DFT results

Buckingham (force field) run on titanium dioxide-II, -2.4% biaxial strain in the (010) plane finished: strain energy E_s = 13.67 meV atom⁻¹, average of the two in-plane principal stresses (tension taken as positive) = -9.226 GPa
PET-OMat-S (machine-learned potential) run on alpha-iron, +2% biaxial strain in the (001) plane finished: strain energy E_s = 6.275 meV atom⁻¹, average of the two in-plane principal stresses (tension taken as positive) = 4.308 GPa
r2SCAN+rVV10 run on In2AlAsSb2 (space group P3m1), +3% biaxial strain in the (0001) plane, other dimensions held finished: strain energy E_s = 20.38 meV atom⁻¹, average of the two in-plane principal stresses (tension taken as positive) = 3.346 GPa
PET-OMAD-S (machine-learned potential) run on AsCd (space group Pbca, #61), +1.6% biaxial strain in the (001) plane finished: strain energy E_s = 3.285 meV atom⁻¹, average of the two in-plane principal stresses (tension taken as positive) = 1.430 GPa
PET-MAD-S 1.6 (machine-learned potential) run on Ge₂SbScTe₂ (space group P4mm, #99), -1% biaxial strain in the (001) plane finished: strain energy E_s = 1.123 meV atom⁻¹, average of the two in-plane principal stresses (tension taken as positive) = -0.739 GPa
MACE-MPA-0 (machine-learned potential) run on LaNdCuO4 (space group I4mm), -1.6% uniaxial strain along [110] finished: strain energy E_s = 2.737 meV atom⁻¹, uniaxial tensile stress (negative in compression) = -3.831 GPa
DFT (PBEsol) run on AsClCuIn (space group I2₁2₁2₁, #24), +1% biaxial strain in the (100) plane finished: strain energy E_s = 0.481 meV atom⁻¹, average of the two in-plane principal stresses (tension taken as positive) = 0.421 GPa
PET-MAD-S 1.6+D3(BJ) (machine-learned potential) run on I₂SSb₂Se, free-standing 2D crystal, -1.5% biaxial strain in its plane finished: strain energy E_s = 1.307 meV atom⁻¹, average in-plane stress σ_2D (+ tensile, − compressive) = -0.470 N/m
revPBE run on CsH₂O₄Sb (space group P2₁, #4), -1.5% biaxial strain in the (001) plane finished: strain energy E_s = 0.864 meV atom⁻¹, average of the two in-plane principal stresses (tension taken as positive) = -0.495 GPa
PET-OMAD-S (machine-learned potential) run on Ba₃O₉Ti₂Zr (space group Pmm2, #25), -2% uniaxial strain along [001] finished: strain energy E_s = 2.726 meV atom⁻¹, uniaxial tensile stress (negative in compression) = -3.372 GPa
DFT (r2SCAN) run on germanium monosulfide (GeS) (space group R3m, #160), -0.75% biaxial strain in the (0001) plane (remark: doubtful: it relaxed to a cell whose proportions differ from the given one's by over 8%) finished: strain energy E_s = 0.267 meV atom⁻¹, average of the two in-plane principal stresses (tension taken as positive) = -0.267 GPa
PET-MAD-S 1.6 (machine-learned potential) run on ordered PbS₀.₂Te₀.₈ (space group I4/mmm, #139), +2.25% shear strain between [001] and [100] finished: strain energy E_s = 0.471 meV atom⁻¹, shearing stress (τ) = 0.210 GPa